Task: estimate the DFT-r2SCAN result for GdCo9Si4 (I4/mcm, No. 140).
Answer: ⟨q_Bader⟩(Gd) 1.69 e, ⟨q_Bader⟩(Co) -0.26 e and ⟨q_Bader⟩(Si) 0.16 e

Q: What does DFT-r2SCAN give for ZrPtAl2 (Pnma)?
A: The σ_abs/V for a small spherical nanoparticle in water at λ = 400–700 nm is 12 μm²/μm³ and the σ_abs/V for a small spherical nanoparticle in water at λ = 700–1350 nm is 3.4 μm²/μm³.

Task: estimate the DFT-r2SCAN result for HfRhP (Pnma, No. 62).
Answer: percentage of solar radiation absorbed by an opaque slab 48 %, T_vis of a 10 nm film 19 %, energy width ΔE of the hyperbolic window 0.00 eV and mean interband ε″ (800–2500 nm) 21

Task: estimate the DFT-r2SCAN result for Ti6Rh2Al (C2/m, No. 12).
Answer: log-log slope of magnetic moment versus volume 1.01 and bulk modulus −V(∂P/∂V) 139 GPa